## ScSI (Pmmn, no. 59)
r2SCAN results
bulk modulus: 18 GPa

## Tm3O4F (C2/c, no. 15)
r2SCAN results
bulk modulus: 165 GPa

## CaAgTeF (P4/nmm, no. 129)
r2SCAN results
bulk modulus: 58 GPa

## Pd3SnO8 (Pmn21)
r2SCAN results
bulk modulus: 204 GPa

## Ta6Co16Si7 (Fm-3m, no. 225)
r2SCAN results
bulk modulus: 244 GPa

## TlTe3 (Im-3m, no. 229)
r²SCAN+rVV10 results
bulk modulus: 47 GPa

## Sb(BO3)(TeO3) (P-1, no. 2)
r²SCAN+rVV10 results
bulk modulus: 51 GPa

## ThRu4Sb12 (Im-3, no. 204)
r2SCAN results
bulk modulus: 106 GPa

## Pb4HfS6 (R-3c)
r²SCAN+rVV10 results
bulk modulus: 53 GPa

## wollastonite (CaSiO3) (P-1, no. 2)
r2SCAN results
bulk modulus: 103 GPa
expt.: CaSiO3 (perovskite, Pm-3m): bulk modulus 246 GPa (third-order Birch-Murnaghan fit, X-ray diffraction compression)

## Ca6Ta7N14 (R-3, no. 148)
r2SCAN results
bulk modulus: 201 GPa

## MgZnSe2 (P-4m2, no. 115)
r²SCAN+rVV10 results
bulk modulus: 58 GPa